Calculated properties

According to r2SCAN+U+rVV10, I$_{8}$MnRbSn$_{2}$ (P$\bar{1}$, no. 2) has a Mn spin moment magnitude (with SOC) of 4.52 μ_B.
At the HSE level, Na2MnBr2Cl2 (Cmmm) shows a largest unsigned sphere-projected magnetic moment among manganese sites of 4.51 μ_B.
At the r²SCAN level, Y2Co3Ge5 (Ibam) shows a magnetic moment per atom of 0.09 Bohr magnetons per atom.
At the r²SCAN level, HfSb$_{2}$Sc (R$\bar{3}$m, no. 166) shows an EFG tensor eigenvalue V$_{zz}$ for Sc of 0.46 ×10²¹ V/m², a η of the EFG at Sc of 0.00, a size of the Sc NMR quadrupolar coupling C$_{Q}$ of 2.46 MHz, a highest Sc NQR frequency of 0.527 MHz, an EFG tensor eigenvalue V$_{zz}$ for Hf of -3.45 ×10²¹ V/m² and a η of the EFG at Hf of 0.00.